First-principles data

| Formula | System | Functional | Remark | (+2/0) charge transition level above the VBM of 4H-SiC [eV] |
|---|---|---|---|---|
| an O vacancy near the interface of SiO2 on the polar faces of 4H-SiC | 5.3 Å into the amorphous SiO2 from interface 2, the C face, (000-1), of 4H-SiC against SiO2, at a site bonded to 2 Si | HISS | one site in one model; the same calculation in HSE06 missed its lab check | 0.86 |